We ran DFT-r2SCAN on MoIn2O5 (Cc) and found that its density is 6.82 g/cm³, its energy above competing phases is 101 meV/atom and its cohesive energy is 4.93 eV/atom.

When GaY2LaO6 (P21) is calculated with DFT-r2SCAN, the density is 5.57 g/cm³, the energy above competing phases is 29 meV/atom and the cohesive energy is 6.60 eV/atom.

When VHfO3 (R3c) is calculated with r2SCAN+U, the density is 7.87 g/cm³ and the energy above competing phases is 34 meV/atom.

When NaNi3Al4O12 (C2/m) is calculated with DFT-r2SCAN, the density is 3.98 g/cm³ and the cohesive energy is 5.33 eV/atom.

When SnGe5Si (P-1) is calculated with DFT-r2SCAN, the density is 5.06 g/cm³, the energy above competing phases is 32 meV/atom and the cohesive energy is 3.87 eV/atom.

We ran DFT-r2SCAN on ScMg3N3 (I4132) and found that its density is 2.99 g/cm³, its energy above competing phases is 188 meV/atom and its cohesive energy is 4.45 eV/atom.

When Mg3La2N4 (P21/m) is calculated with DFT-r2SCAN, the density is 5.02 g/cm³, the energy above competing phases is 13 meV/atom and the cohesive energy is 4.75 eV/atom.

We ran r2SCAN+U on V2NbO6 (C2/m) and found that its density is 4.34 g/cm³ and its energy above competing phases is 23 meV/atom.

We ran r2SCAN+U on V7O12 (R3c) and found that its density is 4.57 g/cm³ and its energy above competing phases is 63 meV/atom.

When BaPdAl2O5 (I212121) is calculated with DFT-r2SCAN, the density is 4.87 g/cm³, the energy above competing phases is 145 meV/atom and the cohesive energy is 5.63 eV/atom.

We ran DFT-r2SCAN on Ta2Zr3Nd (Cmcm) and found that its density is 9.37 g/cm³, its energy above competing phases is 75 meV/atom and its states at Fermi level is 1.06 per eV per atom.

When Ga3ZnCo3 (P63/mmc) is calculated with DFT-r2SCAN, the density is 8.32 g/cm³, the energy above competing phases is 180 meV/atom, the cohesive energy is 3.44 eV/atom and the states at Fermi level is 0.32 per eV per atom.

When Ge3N4 (P-3m1) is calculated with DFT-r2SCAN, the density is 5.79 g/cm³ and the cohesive energy is 4.48 eV/atom. In experiments on Ge3N4 (hexagonal), the density is 5.25 g/cm³ (powder, 298 K).

We ran r2SCAN+U on LiFe(O2)2 (P42/n) and found that its density is 2.60 g/cm³ and its energy above competing phases is 427 meV/atom.

We ran DFT-r2SCAN on BaIn2Se4 (I422) and found that its density is 5.08 g/cm³ and its cohesive energy is 3.66 eV/atom.

We ran DFT-r2SCAN on TiNi2S4 (Cm) and found that its density is 4.34 g/cm³, its energy above competing phases is 21 meV/atom and its cohesive energy is 4.57 eV/atom.